DFT results

| crystal | symmetry | system | functional | remark | result |
|---|---|---|---|---|---|
| rhombohedral Cd2SSe | #160 | - | HSE06@PBE | - | calculated width of the largest electronic gap close to EF 1.524 eV; calculated HOMO-LUMO gap 1.524 eV |
| ZnCdTe2 | R3m | neutral Te vacancy (next to 1 Cd and 3 Zn), 28-atom cell, from the pure elements | DFT-PBE | - | energy of formation 2.49 eV |
| tetragonal CsGaRe2O6 (cesium gallium rhenium oxide) | #123 | - | DFT-PBEsol | doubtful | mean density of states in a window of roughly ±0.4 eV centred on EF 0.509 states/eV per atom; spin polarisation near the Fermi level -5.64 %; maximum local spin moment 0.110 Bohr magnetons |
| tetragonal Ba4HfTiZr2O12 | #139 | - | MACE-MPA-0 (machine-learned potential) | - | Hill-averaged shear modulus GH 90.72 GPa; Young's modulus (Voigt–Reuss–Hill average) 227.8 GPa; frequency of the highest optical mode at Γ in the computed cell 783.4 cm^-1; E_mix (ref. Ba2HfZrO6 and Ba2TiZrO6, both P4/mmm) 0.403 meV/atom; Poisson's ratio (Hill) 0.256; vL (polycrystal) 6.526 km/s |